| formula | symmetry | case | theory | remark | result | observed |
|---|---|---|---|---|---|---|
| cubic barium zirconium oxide | Pm-3m | - | DFT (PBE) | - | static εr 66.7 | static permittivity = 43 (cubic perovskite) |
| Ba2ZrSnO6 | P4/mmm | - | LAK | doubtful | directionally averaged hole effective mass (harmonic mean) 1.186 m₀ | - |
| monoclinic InB7N6P2 | Cm | - | PBE+D3(BJ) | - | density of states within about 0.4 eV of the Fermi energy 0.097 states/eV per atom | - |
| BaSrZr2O6 | Amm2 | - | PET-OMat-S (machine-learned potential) | - | V/N 14.9 Å³ per atom | - |
| Rb2Co3CrF12 | C2/m | - | r2SCAN meta-GGA | - | largest atomic spin magnetic moment 3.060 μB | - |
| monoclinic ordered CsHgSbSe0.5S2.5 | Cm | - | DFT-LDA | - | V/N 28.0 Å³ per atom | - |
| cubic silver copper iodide (Ag3CuI4) | P-43m | +2.4% (110) biaxial strain, out-of-plane dimension fixed | GFN1-xTB (tight binding) | - | directionally averaged hole effective mass (harmonic mean) 0.845 m₀; E(ε) − E(0) 11.17 meV/atom; average of the two in-plane principal stresses (tension taken as positive) 2.087 GPa | - |
| tetragonal tin magnesium oxide (SnMgO2) | P4mm | external pressure of 4 GPa | DFT-LDA | - | V/N 14.7 Å³ per atom | - |
| rhombohedral zinc(II) chloride | R-3m | - | DFT (PBE) | doubtful | directionally averaged hole effective mass (harmonic mean) 1.766 m₀ | - |
| monoclinic CoPtPdNi intermetallic | Pm | under biaxial strain of -0.5% in the (001) plane | DFT (PBEsol) | - | magnetic moment 0.82 Bohr magnetons per atom | - |
| orthorhombic AgNiCu2Al4 intermetallic | Pmmm | - | DFT (PBE) | - | V/N 13.9 Å³ per atom | - |
| monoclinic ordered SnS0.25Se0.75 | Pm | uniaxially strained by -1% along [001] | rev-vdW-DF2 | - | longest Sn–neighbour distance in the first coordination sphere 2.815 Å; average strain perpendicular to the loading direction 0.216 % | - |
| PtPdSi2 | Pmmm | on the lattice of PtPdNi2 | DFT (PBE) | - | mean nearest-neighbour distance 2.632 Å; mean distance between the silicon site and the 12 closest atoms 2.663 Å | - |
| monoclinic BiSb3Se2Te4 | Pm | - | HSE06@PBE | - | computed energy gap 0.37 eV | - |
| orthorhombic hafnium(IV) silicate | Cmmm | uniaxially strained by +1.5% along [001], zero transverse strain | DFT (PBE) | - | mean nearest-neighbour distance 1.872 Å; shortest bond length from Hf to its first coordination sphere 2.058 Å; longest Hf–neighbour distance in the first coordination sphere 2.108 Å | - |
| trigonal elemental selenium | P3121 | - | DFT-LDA | doubtful: the gap is so narrow that the bands may be inverted | conduction-band effective mass 0.05 m₀ | - |